Computed values

1. AlP4Y3 [#221]: MS2 near-Fermi-level density of states (DOS, window half-width ≈ 0.2 eV) 0.128 states/eV per atom
2. AlB4N5 [#160], +2% biaxial strain in the (10-10) plane: PET-MAD-S 1.6 (machine-learned potential) atomic volume 7.0 Å³ per atom
3. NaZnSb (sodium zinc antimonide) [#129]: PBE+SOC near-Fermi-level density of states (DOS, window half-width ≈ 0.2 eV) 0.070 states/eV per atom
4. CCu2OV6 [#123], +3% biaxial strain in the (001) plane: DFT (PBE) relative change in the (001) interplanar spacing -2.142 %
5. ordered Ga0.5Al0.5As0.5Sb0.5 [#160], +1.6% biaxial strain in the (0001) plane, other dimensions held: DFT (PBE) mean nearest-neighbour distance 2.566 Å, smallest first-neighbour distance of antimony 2.667 Å, longest Sb bond length in the first coordination shell 2.704 Å
6. GeO7SiY2 [#8], -3% uniaxial strain along [010], other dimensions held: HSEsol computed smallest direct gap 6.248 eV
7. TiZrO4 [Pmmn], on the lattice of HfZrO4: DFT (PBE) average electron effective mass 0.97 mₑ
8. Ba4ClFP2 [#12], +1% biaxial strain in the (010) plane, other dimensions held: PBE+D4 total energy per atom referenced to zero strain 1.304 meV/atom, direction-averaged in-plane stress σip (positive for tension) 0.614 GPa
9. Na6S5O [P31m], -1% biaxial strain in the (0001) plane: CHGNet 0.3.0 (machine-learned potential) (remark: doubtful: it relaxed to a cell whose proportions differ from the given one's by over 8%) total energy per atom referenced to zero strain 0.447 meV/atom, direction-averaged in-plane stress σip (positive for tension) -0.340 GPa
10. Cr2F9Fe [#63]: PBE+U total magnetic moment per atom 0.00 Bohr magnetons per atom
11. ordered W0.5Mo0.5Se2, isolated sheet, -0.5% biaxial strain in its plane: PBE+SOC harmonic average of the effective mass of holes over crystal directions 0.489 mₑ
12. Nb2Ti6Si7Ge [Pmmm], +0.75% shear strain between [100] and [010]: DFT (PBEsol) near-Fermi-level density of states (DOS, window half-width ≈ 0.4 eV) 0.601 states/eV per atom, total energy per atom referenced to zero strain 0.186 meV/atom, shearing stress (τ) 0.562 GPa